Computed values

A (110) slab of WMn$_{2}$Ga (#225) (8.3 Å thick) was studied in PBEsol, where its work function equals 4.86 eV.
In2AlGaSSe3 (Pm) was studied in HSE06+D3(BJ), where its volume equals 24.9 Å³ per atom.
A (010) slab of Nb$_{2}$Ni$_{2}$GeSi (#26) (21.3 Å thick) was studied in r²SCAN+rVV10, where its work function equals 4.24 eV.
Within r2SCAN, CdZnS$_{2}$ (#122) is found to have a bulk modulus of 70 GPa.
A (100) slab of CsCuF$_{3}$ (#127) (12.9 Å thick) was studied in r²SCAN+rVV10, where its net magnetic moment equals 0.20 μB per atom.
In$_{3}$Bi$_{3}$Se$_{8}$ (#166) was studied in PET-OMAD-S (machine-learned potential), where its formation energy equals -0.38 eV per atom.
A (100) slab of In$_{8}$Al (#139) (15.2 Å thick) was studied in r2SCAN, where its work function equals 4.05 eV.
Within r2SCAN, the (010) surface of SiGe2N4 (P21/m) (6.0 Å film) is found to have an electron affinity of 4.64 eV.